DFT results

formula	system	functional	remark	result
Co substituting for Si at the Σ3 (112)[1-10] symmetric tilt grain boundary in fluorite CoSi2	one antisite atom per 1.04 nm²	PBEsol	not checked against measurements	lowest segregation energy, referenced to a substitutional site in bulk CoSi₂ (negative values favour segregation) -0.87 eV
Co_Si at the CoSi₂(111) (Si-terminated)/TaN(0001) (WC-type, Ta-terminated) coincidence interface	substituting for Si 2.5 Å from the interface plane, one antisite atom per 0.86 nm², matched at 7:12 surface cells, rotated by 10.9°, TaN strained by -2.2% and -2.2%	r2SCAN	not checked against measurements; an idealized interface, with no sites tried inside the TaN	ΔE_seg from a substitutional site in bulk CoSi₂ (negative = attractive) -0.19 eV
S substituting for Co at the coincidence interface of Si-terminated CoSi2(111) with two sheets of graphene	one solute atom per 1.10 nm², matched at 3:7 surface cells, rotated by 10.9°, graphene strained by 0.1% and 0.1%	r²SCAN+rVV10	not checked against measurements; an idealized interface, with no sites tried inside the graphene; the solute relaxes over 1 Å off that site	lowest segregation energy, referenced to a substitutional site in bulk CoSi₂ (negative values favour segregation) -1.80 eV
S on an interfacial Si site (coincidence interface, Si-terminated CoSi₂(111) / β-Si₃N₄(0001))	substituting for Si 2.3 Å from the interface plane, one solute atom per 0.49 nm², matched at 4:1 surface cells, rotated by 0°, Si3N4 strained by -1.2% and -1.2%	r2SCAN	not checked against measurements; an idealized interface, with no sites tried inside the Si3N4	ΔE_seg from a substitutional site in bulk CoSi₂ (negative = attractive) -0.04 eV
Si substituting for Co at the coincidence interface of Si-terminated CoSi2(111) with Ti(0001)	one antisite atom per 0.86 nm², matched at 7:12 surface cells, rotated by 10.9°, Ti strained by -2.2% and -2.2%	r2SCAN	not checked against measurements; an idealized interface, with no sites tried inside the Ti; the partner has distorted; the host has moments that may be an artifact; the interface was relaxed in a higher electronic state	lowest segregation energy, referenced to a substitutional site in bulk CoSi₂ (negative values favour segregation) -0.16 eV
Cl substituting for Co at the coincidence interface of Si-terminated CoSi2(111) with bcc Ta(110)	one solute atom per 1.22 nm², matched at 5:8 surface cells, rotated by 24.7°, Ta strained by 0.5% and -1.5%	r2SCAN	not checked against measurements; an idealized interface, with no sites tried inside the Ta; the solute relaxes over 1 Å off that site	lowest segregation energy, referenced to a substitutional site in bulk CoSi₂ (negative values favour segregation) -0.84 eV
Al substituting for Co at the coincidence interface of Si-terminated CoSi2(111) with Ru(0001)	substituting on the most open Co site, one solute atom per 0.86 nm², matched at 7:13 surface cells, rotated by 5.2°, Ru strained by 2% and 2%	r2SCAN	not checked against measurements; an idealized interface, with no sites tried inside the Ru	ΔE_seg from a substitutional site in bulk CoSi₂ (negative = attractive) -1.86 eV